Computed values

crystal & space group & system & method & remark & specific surface energy [J/m2] \\
\hline
AcCsTe$_{2}$ & R$\bar{3}$m, rhombohedral & (11$\bar{2}$0) face, 9.7 Å thick & MS-PBEl & doubtful: it includes the strain energy of another functional's geometry & 0.4 \\
orthorhombic ruthenium diboride & - & (100) face, 5.7 Å thick & MACE-MPA-0 (machine-learned potential) & - & 2.3 \\
Pd$_{3}$Sr$_{2}$ & Cmce, orthorhombic & (110) face, 9.7 Å thick & r²SCAN+D3(BJ)-ATM & - & 1.2 \\
Ti$_{2}$Te$_{3}$ & C2/m, monoclinic & (010) face, 3.7 Å thick & r²SCAN+SOC & doubtful: it includes the strain energy of another functional's geometry & 0.4 \\
potassium hexabromoiridate (K$_{2}$IrBr$_{6}$) & C2/m, monoclinic & (001) face, 5.9 Å thick & PBEsol+SOC & doubtful: it includes the strain energy of another functional's geometry & 0.1 \\
ScTiIr & P-62m & (10-10) surface, 9.4 Å film & LDA & doubtful: it includes the strain energy of another functional's geometry & 2.5 \\
MgCa$_{5}$ & P4/mmm, tetragonal & (110) face, 11.1 Å thick & SevenNet-l3i5 (machine-learned potential) & - & 0.3 \\
Al$_{6}$Au$_{2}$Pd & Immm, orthorhombic & (001) face, 19.0 Å thick & r²SCAN & - & 1.3 \\
Mo$_{2}$VC$_{2}$ & R$\bar{3}$m, rhombohedral & (11$\bar{2}$0) face, 5.9 Å thick & HSE & doubtful: it includes the strain energy of another functional's geometry & 3.1 \\
NiRuY$_{2}$ & P4/mmm, tetragonal & (110) face, 11.9 Å thick & LDA & doubtful: it includes the strain energy of another functional's geometry & 1.6 \\
perovskite erbium manganite & - & (100) face, 8.2 Å thick & GGA-PBEsol & doubtful & 1.1 \\
cubic stannous telluride & - & (11$\bar{2}$0) face, 8.9 Å thick & GGA-PBEsol & - & 0.3 \\